crystal	symmetry	case	theory	remark	result
a shorted capacitor of wurtzite Al0.67Sc0.33N (0001) between W(110) electrodes	-	8 cation planes thick, ordered alloy with zigzag chains of the rarer cation, bcc W strained to fit the film, abrupt single-domain model, with 1/3 N removed for each outermost cation at its top interface	TASK on r2SCAN+rVV10 geometries	not checked against measurements	difference in average electron barrier height of the two interfaces (polarization up minus down) -0.17 eV
slab model of the monoclinic HfO2 (-111) surface (P21/c, free-standing, 6 cation layers)	-	with 2 H2O taken up on each face, doped with 1 Al for Hf and 1 interstitial H per 44 Å² cell, dopants in the second cation layer	PBEsol on r2SCAN+rVV10 geometries	the same calculation in r2SCAN+rVV10 missed its lab check	dopant segregation energy referenced to the central layers of the film (negative values favour segregation) -0.119 eV per Al
clean RuAl(110) surface	-	ordered monolayer of the carboxylic acid C12H24O2 (R-COOH → RCOO* + ½ H2, R = undecyl), surface density 5.32 molecules per nm², 2 in each cell	optB88-vdW on rev-vdW-DF2 geometries	not checked against measurements; r2SCAN+rVV10's magnetism here may be an artefact	reaction energy per molecule relative to the uncoated surface and gas-phase molecules (negative = favorable) -2.72 eV
monoclinic ZrO2	-	Ti on the Zr site (TiZr), charge -1, spin 1/2, about C1 symmetry, nucleus: O with 3 Zr at 2.13 to 2.23 Å and 1 Ti at 2.18 Å, 2.18 Å from the atom with the most spin	DD-PBE0 on HSE06 geometries	-	isotropic part of the ¹⁷O hyperfine tensor 1.56 MHz; anisotropic part b of the ¹⁷O hyperfine interaction (A∥ = a_iso + 2b) -2.10 MHz; site spin magnetisation (Voronoi-cell integration) 0.015 electrons
β-Si3N4(0001) with 6.0 NH2/nm² and 6.0 NH/nm²	-	band of the C-C stretch of CH bonded to two C (mixed with the bend of CH bonded to two C; the highest in wavenumber of 3 such; 2 modes per cell) at the reacting site after the step N-H* + SiPh(OMe)3 → N-SiPh(OMe)2* + MeOH, cell covering 1.5 square nanometres	PBEsol	the product may have lower forms	mean bond length ⟨r⟩ of the stretching bonds 1.397 Å
amorphous SiO2 with a surface OH density of 4.1 nm⁻²	-	band of the bend of OH bonded to Si (mixed with the Si-O stretch of OH bonded to Si; motion of the slab's own bonds; the 3rd highest in wavenumber of 3 such; one mode per cell) at the reacting site before the step (O)2Hf(NEtMe)2* + H2O → (O)2Hf(NEtMe)(OH)* + HNEtMe (earlier: Hf(NEtMe)4 binds at O-H and loses NEtMe as HNEtMe, then the grafted group loses NEtMe as HNEtMe to another O-H), cell covering 1.5 square nanometres	r2SCAN+rVV10	not checked against measurements; one small patch, and a learned potential made the glass; less sure, as it couples to atoms that were held	IR band intensity per simulation cell (electric field along the surface normal) 5.2 km/mol
bare (0001)-oriented Ru	-	band of the symmetric Ru-C stretch of CH bonded to two C and Ru (one mode per cell) at the reacting site after the step RuCp2 → C10H9Ru* + H* (RuCp2 dissociates at a C-H bond of a ring), cell covering 1.0 square nanometres	rev-vdW-DF2	the product may have lower forms	mean bond length ⟨r⟩ of the stretching bonds 2.195 Å
InGaZnO4	P2/m	Al on Ga's site next to interstitial F, with its cations ordered, net spin 2 μB at charge +1 and 1 μB at charge 0	HISS + one-dimensional multiphonon theory with HSE06 coupling	the same atoms are lower as another defect; from an extrapolated curve; such values missed their lab check badly, and real capture can be far faster	hole capture cross section by direct multiphonon emission at 300 K for the defect in charge state 0 3.8e-16 cm²
NbAl3	I4/mmm	N trapped at a vacancy of Nb, N next to 5 Al	r2SCAN	-	Bader charge on N -2.64 e; V_Bader(N) 17.0 Å3
o-HfO2	No. 29	In on the Hf site (InHf), charge -2, spin 1/2, about C1 symmetry, nucleus: O with 3 Hf at 2.10 to 2.17 Å and 1 In at 2.26 Å, 2.26 Å from the atom with the most spin	HSE06	this charge is never the stable one; the electron may be partly the host's own	spin-up minus spin-down p occupation in the atom's PAW sphere 0.026 electrons
OH⁻-mediated Ge–O cleavage of Ge(OH)3-OSiH3, a cluster model of oxidized SiGe, in aqueous solution	-	1 extra explicit H2O, etchant concentration 1 mol/L, stepwise via adduct	r2SCAN-D4/SMD//B3LYP-D4	this method missed its lab check; the change with temperature is unreliable; with so few waters the barrier may be far off	log10 of the per-bond transition state theory rate in s⁻¹ at 80 °C in 1 M etchant 8.6
bare (110)-oriented Mo	-	band of the antisymmetric C-H stretch of CH3 bonded to Al (2 modes per cell) at the reacting site after the step AlMe3 → AlMe2* + Me*, cell covering 1.1 square nanometres	rev-vdW-DF2	such values missed their lab check in r2SCAN+rVV10; the product may have lower forms	intensity-weighted ⟨ν̃_harm⟩ 3013 cm⁻¹
anatase TiO2(001) with a terminal hydroxyl coverage of 4.7 OH/nm²	-	reaction O-H* + AlMe2(OiPr) → O-AlMe(OiPr)* + CH4 (first ligand exchange), cell cross-section 1.28 nm² parallel to the surface	RPBE//r2SCAN+rVV10	r2SCAN+rVV10 missed its lab check on barriers; a barrierless path may exist	forward reaction barrier from the adsorbed state 0.78 eV; ΔE_TS with reactants at infinite separation as reference 0.79 eV; barrier for the back reaction of the adsorbed products 1.90 eV
zinc blende AlN co-doped with 12.5% Sr and 12.5% Sn on the cation sites	-	cell and ions relaxed to zero stress, single Al36Sr6Sn6N48 SQS cell	r2SCAN+rVV10	-	average Bader charge of Al 2.48 e; average Bader charge of Sn 1.95 e; average Bader charge of Sr 1.41 e; average Bader charge of N -2.28 e
MoSSe/MoSSe bilayer (AbA BcB, bottom layer Se-Mo-S, top layer S-Mo-Se, both read upward)	-	2 GPa out-of-plane compression, bottom-to-top site notation, anions capitalized	optB86b-vdW	not checked against measurements; sensitive to the choice of valence shells	distance from the top atomic plane of the lower layer to the bottom atomic plane of the upper layer 2.796 Å
the gas-phase ligand exchange RuOF4 + TiCl4 → RuOClF3 + TiCl3F	-	-	ωB97X-D3(BJ)	-	S(TS) − S(separated reactants) at 298 K and 1 bar on the singlet spin surface -160.7 J/(mol K); vibrational zero-point component of Δ‡H on the singlet PES referenced to the separated reactants 1.4 kJ mol⁻¹
amorphous In-Ga oxide (In:Ga = 2:1)	-	Ga atom (bonded to 4 O; 3.10 Å from the defect) at interstitial H (charge -1; as H on metal; nearest metals In at 1.9 Å, In at 2.3 Å, Ga at 3.0 Å, Ga at 3.1 Å and In at 3.2 Å)	r2SCAN	such values missed their lab check; a learned potential made the glass; usually not the lowest form at this charge	NQCC C_Q for Ga-71 21.8 MHz; EFG asymmetry parameter η 0.02
atomic O adsorbed on Si-terminated PtSi(011) (axes b < a < c) precovered with 15.8 Si per nm²	-	1.58 nm² of surface per periodic cell	rev-vdW-DF2	this method missed its lab check on clean surfaces; the surface itself rearranges; the search may have missed a lower arrangement of the layer	change in E_ads with respect to the pristine surface (positive = less strongly bound) -0.62 eV
the aqueous cleavage of the Si-Br bond of Si(SiH3)3-Br (a cluster model of silicon after a halogen's etch) by F⁻	-	4 further explicit waters, etchant at 1 mol/L, associative path	PBE0-D3(BJ)/SMD//B3LYP-D4	this method missed its lab check; the change with temperature is unreliable; rough, as its top isn't a saddle	log10 of the per-bond transition state theory rate in s⁻¹ at 80 °C in 1 M etchant 6.8
a-In-Zn-O (cation ratio In:Zn = 2:1)	-	O atom (bonded to 3 In and 1 Zn at 2.10 to 2.19 Å), pristine, quenched model 5	LAK on r2SCAN geometries	such values missed their lab check; a learned potential made the glass	oxygen-17 quadrupolar coupling C_Q 1.94 MHz
Sn at the fcc Ir Σ9 (114)[1-10] symmetric tilt GB	-	A = 1.25 nm² per solute	PBEsol	only its sign in r2SCAN was checked against measurements; the parted cell's thin grains changed as it relaxed	solute-induced change in the work of separation per solute atom in the Rice-Wang model, lowest-energy site on either fracture surface (negative = embrittling) -1.82 eV
cation-codoped polar orthorhombic Hf0.5Zr0.5O2 containing Si (3.12% of cation sites) and Ce (3.12% of cation sites)	-	zero external stress, one Hf15Zr15SiCeO64 SQS supercell, one domain, index 1 for the long axis and 3 for the polar axis, pointing along P relative to fluorite	r2SCAN	not checked against measurements	C11 358 GPa; C22 383 GPa; C33 371 GPa; C23 131 GPa; C13 107 GPa; C12 139 GPa
one Sr atom on free-standing monolayer 1H-WS2 with two neighbouring S vacancies in the upper face	-	-	HSE06+rVV10 on r2SCAN+rVV10 geometries	not checked against measurements	out-of-plane diffusion barrier across the sheet from the top side, from the landing site 8.78 eV; penetration barrier from below, relative to the landing site 9.05 eV
bond-breaking step that turns adsorbed SiH2I2 into adsorbed SiHI2 plus hydrogen adatom on Si/Ti-terminated Ti5Si3(0001)	-	-	harmonic transition-state theory on optB88-vdW//rev-vdW-DF2	the same calculation in rev-vdW-DF2 missed its lab check on barriers; the program warned about an electronic state; an adsorbate has partly split; the barrier may be too low, as DFT didn't follow the whole path; it probably has a faster way to split	log10(k_1/s⁻¹), forward step, T = 200 °C 8.8; log10(k_1/s⁻¹), forward step, T = 300 °C 9.5; log10(k_1/s⁻¹), forward step, T = 400 °C 10.0
phosphorus-doped In2O3 (Ia-3) containing 9.5×10²⁰ cm⁻³ of substitutional P_In (3.12% of that sublattice)	-	charge-neutral periodic doping, site bonded to 6 oxygen atoms, cell fixed to the undoped r2SCAN lattice, dopant site symmetry 2, no spin-orbit interaction	r2SCAN	not checked against measurements	zone-folding-corrected Fermi velocity ratio v_F(doped)/v_F(undoped band) 0.98; Fermi-surface spectral weight of the unfolded band 89 %; P contribution to the band at the Fermi level 0.5 %; band weight on replaced host atom (undoped, at FS) 1.7 %
a-In-Ga-O (cation ratio In:Ga = 3:1)	-	O atom (bonded to 3 In and 1 Ga; 3.61 Å from the defect) at an O vacancy (charge +2; the missing O was bonded to 2 In and 2 Ga; nearest metals Ga at 2.3 Å, In at 2.3 Å, Ga at 2.4 Å, In at 2.6 Å and Ga at 3.4 Å)	HSE06 on r2SCAN geometries	such values missed their lab check; a learned potential made the glass; includes a lasting rearrangement of the glass	oxygen-17 quadrupolar coupling C_Q -2.82 MHz
Zn substituting for Hf near the a-HfO2/a-InGa3Zn2O8 interface	-	at a depth of 2.5 Å in amorphous HfO2 from interface 2, 6-fold coordinated by O	HISS	one site in one model; shallow levels aren't counted; includes a wider rearrangement of the stack	stable charge state at the VBM of amorphous InGa3Zn2O8 3 e; equilibrium charge state at E_F = E_C in a-InGa3Zn2O8 -2 e
the aqueous cleavage of the Si-O bond of Si(SiH3)3-OH (a cluster model of silicon) by acid hydrolysis with H3O⁺	-	3 further explicit waters, etchant at 1 mol/L, associative path	ωB97M-V/C-PCM//B3LYP-D4	this method missed its lab check; rough, as its top isn't a saddle; probably too high, as the hydronium must stay beside the bond	Δ‡G at 25 °C (greatest increase from the reactants or any preceding local minimum) 68.3 kJ mol⁻¹; log10 of the per-bond transition state theory rate in s⁻¹ at 25 °C in 1 M etchant 0.8
amorphous In-Ga-Zn oxide (In:Ga:Zn = 1:3:6)	-	O atom (neighbours Ga at 1.92 Å (which has 5 O), Zn at 1.97 Å (5 O), Zn at 1.98 Å (4 O), Zn at 2.08 Å (4 O)), defect-free, quenched sample 5	LAK ΔSCF on r2SCAN geometries	not checked against measurements; a learned potential made the glass	E_B(O 1s) − ⟨E_B(O 1s, defect-free film)⟩ -0.12 eV
clean In0.5Ga0.5As(110)	-	Xe atom (no bond to the surface) of reacted XeF2 (split into Xe (with no bond to the surface), F (on Ga) and F (on As)), adsorption density 0.69 nm⁻²	r2SCAN ΔSCF on r2SCAN+rVV10 geometries	not checked against measurements; the alloy is an ordered stand-in; other products may be lower	E_B(Xe 3d5/2) − E_B(Xe 3d5/2 of Xe bonded to 2 F in gas-phase XeF2) -4.44 eV; initial-state Xe 3d5/2 chemical shift referenced to Xe bonded to 2 F atoms in the free XeF2 molecule -2.77 eV; Xe 3d5/2 BE shift due to final-state effects, referenced to Xe with 2 bonded F neighbors in XeF2 vapor -1.67 eV
SiH2Cl2* dissociation into SiH2Cl* and Cl* on Si-terminated TaSi2(10-12) with 6.5 preadsorbed I atoms per nm²	-	1.53 nm² of surface per periodic cell	RPBE//rev-vdW-DF2	the layer rearranges into a higher form than its reference, and a lower one may exist; the search may have missed a lower arrangement of the layer	E_TS relative to the gas-phase reactant 3.18 eV
conversion of adsorbed CHCHCCH(O)CH2CH2CC and adsorbed oxygen into adsorbed CHCHCCH(O)CH2CHCC and adsorbed OH on Rh(100)	-	-	rev-vdW-DF2	-	C-H bond length in the transition state (breaking bond) 1.40 Å; TS H···O distance (bond formation) 1.20 Å; absolute value of the transition-state imaginary frequency, frozen slab 1308 cm⁻¹; net Bader charge on the adsorbate in the activated complex -1.68 e; ZPE correction to the forward barrier -0.14 eV